Computed values

InYN₂ (P3m1) was studied in GGA-PBEsol, where its atomic volume equals 13.4 Å³ per atom.